First-principles data

r2SCAN run on a-In–Ga–Zn–O with cation ratio In:Ga:Zn = 5:1:6, O vacancy (charge +1; the missing O was bonded to 1 In and 3 Zn; nearest metals In at 2.0 Å, Zn at 2.4 Å, Zn at 2.5 Å, Zn at 2.7 Å and Zn at 3.7 Å) (remark: not checked against measurements; a learned potential made the glass; this form is never the stable one in HSE06) finished: rms width of the whole ESR spectrum from In, Ga and H hyperfine coupling = 467.3 mT, second-moment width √M_2 of the full In, Ga and H ESR hyperfine envelope omitting the nucleus with the largest share of M_2 = 12.0 mT, fractional spin participation ratio in a supercell of approximately 160 atoms = 0.033
HSE06 on r2SCAN geometries run on amorphous indium-gallium oxide (1:1 In:Ga), Ga atom (bonded to 5 O; 2.57 Å from the defect) at an O vacancy (charge +2; the missing O was bonded to 1 In and 2 Ga; nearest metals Ga at 2.3 Å, Ga at 2.3 Å, Ga at 2.6 Å, Ga at 2.8 Å and In at 3.1 Å) (remark: such values missed their lab check; a learned potential made the glass) finished: ⁷¹Ga NMR quadrupolar coupling parameter C_Q = -24.2 MHz
r2SCAN+rVV10 run on wurtzite-structure Al0.75Sc0.25N with 6.25% cation-site occupancy by hafnium and 2.08% charge-compensating metal-site vacancies, (0001) film, biaxial strain ε = +1%, one quasi-random cation arrangement in an Al32Sc12Hf3N48 cell (remark: this method missed its lab check) finished: basal-plane high-frequency permittivity ε_∞,11, 3 ∥ c = 5.00, optical dielectric constant along the c-axis = 5.32
optB88-vdW//r2SCAN+rVV10 run on bare W(110), WCl5 adsorbed on a full inhibitor layer of butanethiol (bound by BuSH → C4H9* + S* + ½ H2; 2.7 per nm²), less one molecule per cell,, 1.48 nm² cell (remark: not checked against measurements) finished: energy change on adsorption of the intact molecule (negative if bound) = -4.59 eV
LAK on r2SCAN geometries run on amorphous In-Ga-Zn oxide (In:Ga:Zn = 2:1:1), In atom (bonded to 5 O and 1 H; to 6 O without the defect; 2.04 Å from the defect) at an O vacancy holding one H (charge +1; as H on metal; the missing O was bonded to 1 In, 1 Ga and 1 Zn; nearest metals Zn at 1.7 Å, In at 2.1 Å, Ga at 2.5 Å, Ga at 3.0 Å and Zn at 3.6 Å) (remark: such values missed their lab check, which had only other elements; a learned potential made the glass; includes a lasting rearrangement of the glass) finished: ¹¹⁵In C_Q = -133 MHz
ωB97M-V//ωB97X-D3(BJ) run on the gas-phase dissociation GeHMe2Cl⁻ → GeHMeCl + CH3⁻ (remark: not checked against measurements; the ion is at best metastable; a dipole-bound anion wouldn't show in this basis) finished: E_diss at 0 K = 3.17 eV
r2SCAN run on amorphous InGaZnO4, O atom (bonded to 1 In, 1 Ga and 1 Zn; 3.11 Å from the defect) at an O vacancy holding two H (charge +2; as one H on metal and a hydroxyl; the missing O was bonded to 3 In; nearest metals In at 2.0 Å, In at 2.1 Å, In at 2.3 Å, Zn at 3.1 Å and In at 3.2 Å) (remark: such values missed their lab check; a learned potential made the glass) finished: nuclear quadrupole coupling constant C_Q of ¹⁷O = 4.51 MHz, EFG tensor asymmetry = 0.55
r2SCAN+rVV10 run on a 2-atom Mo cluster on Mo(110), with half a layer of O in threefold hollows (2×1), lowest form found, including any reaction with the surface (remark: this method missed its lab check; it reacts with the surface, and a lower structure may well be missing) finished: average adatom–adatom binding energy per atom of the cluster, isolated-adatom reference (positive = attractive) = 1.02 eV, excess energy per atom relative to the bulk metal = 1.28 eV, average energy per atom needed to remove all atoms of the cluster from the surface to vacuum as free atoms = 4.71 eV
rev-vdW-DF2 run on adsorbate-free Cu(100) surface, ordered monolayer of the phosphonic acid C4H11O3P (R-PO(OH)2 → RPO3H* + ½ H2, R = butyl), 4.51 molecules/nm², 2 per cell (remark: this kind of calculation missed its lab check; such changes were mostly too negative) finished: work-function modification Δϕ due to the coating = -0.96 eV
r2SCAN ΔSCF on r2SCAN+rVV10 geometries run on Ru(0001) with one hcp-bound O atom per four top-layer Ru atoms (2×2 periodicity), Mo atom (in C6H6Mo; bonded to 6 C, and to O and 3 Ru of the surface) of reacted Mo(C6H6)2 (split into C6H6Mo (on O and Ru) and C6H6 (with no bond to the surface)), coverage 0.99 × 10¹⁴ cm⁻² (remark: not checked against measurements; other products may be lower; less sure for a transition metal in a compound) finished: ΔE_B(Mo 3d5/2) relative to Mo bound to 12 C in Mo(C6H6)2(g), with the adsorbate-free work function φ added to the Fermi-referenced E_B = 0.80 eV, Mo 3d5/2 binding-energy shift excluding final-state relaxation, with the pre-adsorption surface work function added (reference: Mo bonded to 12 C in gas-phase Mo(C6H6)2) = 3.63 eV, core-hole screening part of ΔE_B(Mo 3d5/2) relative to Mo coordinated by 12 C in Mo(C6H6)2(g), with the adsorbate-free work function Φ added = -2.83 eV
rev-vdW-DF2 on r2SCAN+rVV10 geometries run on OSG network (SiCOH) of composition Si22C22O33H66 with as many CH3 groups as silicon atoms, one HF molecule, single-cell bottleneck, center-to-nearest-atom distance 1.32 Å in the pristine glass, closest approach 1.54 Å between H and O (remark: not checked against measurements; the glass is a bond-switching model; a lower path may be missing) finished: permeation energy barrier ΔE_perm (top of the easiest pathway through the glass, with the free gas as zero) = -0.04 eV, activation energy for diffusion, from the most stable site to the top of the easiest path through the glass = 0.45 eV
r2SCAN+rVV10 run on borosilicate glass with four B to 15 Si (modelled as Si30B8O72), reaction B-O + NH3 → B-NH2 + H-O of one molecule with one B-O bond, at one 1.36 Å bond picked as typical, with the attacked B bonded to 3 O, and the leaving O to 1 B and 1 Si at an angle of 125° to the bond, at the transition state (remark: the glass is a bond-switching model) finished: magnitude of the imaginary frequency with all other glass atoms fixed = 910 cm⁻¹, distance of the departing oxygen atom from the attacked boron atom = 1.74 angstrom, B–N distance (attacked atom to the molecule's N) = 1.54 angstrom, separation between the incoming molecule's N and the transferred H = 1.43 angstrom, O···H distance (leaving atom to transferred atom) = 1.13 angstrom
scalar-relativistic Hartree-Fock run on Pd + Te system (two neutral atoms in free space), lowest state found, classical two-body scattering using the repulsive portion of V(R), COM collision energy (remark: not checked against measurements) finished: transport cross-section σ_tr at E = 100 eV = 5.40 Å², transport cross-section σ_tr at E = 300 eV = 3.55 Å², transport cross-section σ_tr at E = 1000 eV = 1.99 Å², transport cross-section σ_tr at E = 3000 eV = 1.09 Å²
r2SCAN+rVV10 run on free-standing (111) slab of polar orthorhombic (Pca21) ZrO2 with 8 cation layers, polar axis along c, clean surfaces (remark: this method missed its lab check) finished: expansion (+) or contraction (−) of the 7–8 cation layer spacing relative to bulk (numbering starts at the face the polarization points toward) = 0.0 %
r2SCAN ΔSCF on r2SCAN+rVV10 geometries run on NH2- and NH-covered beta-phase Si3N4(0001) (6.0 and 6.0 per nm², respectively), C atom (in C3H7Cl2Si; bonded to 2 H and 2 C) of the adsorbed product of the step N-H* + Si(nPr)Cl3 → N-Si(nPr)Cl2* + HCl, coverage 0.67 × 10¹⁴ cm⁻² (remark: its lab check passed, but had no case like this; the product may have lower forms) finished: C 1s binding energy (referenced to the vacuum level of the adsorbate-free surface, calibrated to one measured line) = 289.09 eV
ωB97X-D3(BJ) run on MoCl5 + Zn(C2H5)2 → Mo(C2H5)Cl4 + Zn(C2H5)Cl TS (ligand exchange, gas phase), along the doublet reaction coordinate finished: interatomic distance R(Mo-Cl) of the cleaving bond = 2.29 angstrom, MBO(Mo–Cl) for the breaking bond = 1.04, interatomic distance R(Zn-C) of the cleaving bond = 1.98 angstrom, MBO(Zn–C) for the breaking bond = 0.89, forming Mo–C bond length = 3.12 angstrom, forming-bond Mo-C Mayer BO = 0.13
r2SCAN on HSE06 geometries run on diamond cubic Si (Fd-3m), As on Si's site next to Zn on Si's site, charge 0, spin 1/2, about Cs symmetry, nucleus: As with 3 Si at 2.39 Å and 1 Zn at 2.45 Å, part of the defect, 3.93 Å from the atom with the most spin (remark: the isotropic part lacks core polarization; in a test radical the isotropic part was over 25% off the all-electron value) finished: isotropic hyperfine coupling to arsenic-75 = -10.0 MHz, ⁷⁵As anisotropic hyperfine constant b (A∥ = a + 2b) = 2.28 MHz
r2SCAN+rVV10 run on Al-doped rutile TiO2 with 2 Al replacing Ti and 1 O vacancy per 8 formula units, lowest-energy arrangement considered, -1% biaxial epitaxial strain, (110) film, space group Cm, No. 8 (remark: not checked against measurements) finished: effective coordination number (ECN) of titanium = 5.4, largest Ti displacement magnitude u_max from ideal positions = 0.45 angstrom, largest O displacement magnitude u_max from ideal positions = 0.28 angstrom
rev-vdW-DF2 run on oxygen adatom layer on the silicon-terminated (112) surface of the tetragonal polymorph of WSi2, periodic surface cell of 1.24 square nanometres finished: work function at an adsorbate density of 0.8 nm⁻² = 4.65 eV, q_Bader per adsorbate (average, 0.8 nm⁻²) = -1.62 e
r2SCAN+rVV10 run on 5-atom Ta cluster on TiN(111) capped by 1 ML O occupying the N sites of the following layer, lowest-energy isomer identified, without surface reaction (remark: this method missed its lab check; a larger cell may hold a lower, longer shape; rests on an intact structure that is metastable against reacting with the surface; an idealized termination) finished: average adatom–adatom binding energy per atom of the cluster, isolated-adatom reference (positive = attractive) = 0.12 eV, excess energy per atom relative to the bulk metal = 2.35 eV, average energy per atom needed to remove all atoms of the cluster from the surface to vacuum as free atoms = 5.95 eV, dissociation energy into adsorbed 3-atom and 2-atom clusters = 3.12 eV
rev-vdW-DF2//r2SCAN+rVV10 run on 1L MoS2, fluorine-for-sulfur substitution, 2.9 atoms/nm², in-plane supercell area: 1.40 nm2 finished: vacuum level shift relative to the unmodified surface, referenced to the electrostatic potential deep in the slab = 0.12 eV
r2SCAN run on InP (F-43m), under a constant hydrostatic pressure of 8 GPa, in tension along [111], other stresses relaxed, stress and strain counted from the hydrostatic state finished: strain perpendicular to both the pulling direction and [1-10] at 1% axial extension = -0.3 %, strain perpendicular to both the pulling direction and [1-10] at 2.5% axial extension = -0.7 %, strain perpendicular to both the pulling direction and [1-10] at 5% axial extension = -1.4 %, strain perpendicular to both the pulling direction and [1-10] at 7.5% axial extension = -2.1 %, strain perpendicular to both the pulling direction and [1-10] at 10% axial extension = -2.7 %, strain perpendicular to both the pulling direction and [1-10] at 12.5% axial extension = -3.1 %
LC-ωPBE-D3(BJ)/SMD//B3LYP-D4 run on aqueous cleavage of the Hf-N bond of Hf(NH2)3-NHHf(NH2)3 (a cluster model of a nitrogen-rich nitride of Hf) by acid hydrolysis with H3O⁺, 1 M etchant, +3 explicit H2O, hydrolytic cleavage (remark: this method missed its lab check; includes the metal's uptake of water; the metal may hold too few waters; forms with a further bridge, which can be much lower, were left out) finished: complexation free energy at 25 °C (reactant complex minus separated reactants) = -502.7 kJ mol⁻¹, Gibbs free energy of activation for Hf–N bond cleavage at 25 °C relative to the separated reactants = -466.8 kJ mol⁻¹, ΔG of the product complex vs. separated reactants (25 °C) = -481.0 kJ mol⁻¹
r2SCAN on HSE06 geometries run on m-hafnium(IV) oxide, nickel substitutional on hafnium, charge 0, spin 1, about C1 symmetry, nucleus: Hf with 7 O at 2.03 to 2.21 Å, 4.11 Å from the atom with the most spin (remark: the ground state is unsure) finished: ∫(ρ↑ − ρ↓) dV over the atom's Voronoi cell = -0.010 electrons